[r2SCAN with semicore states] amorphous InGaZnO4 (cooled at 270 K/ps), Zn atom (bonded to 4 O at 1.94 to 2.08 Å), defect-free, quenched sample 2 (remark: such values missed their lab check; a learned potential made the glass): quadrupole coupling C_Q of ⁶⁷Zn = -18.7 MHz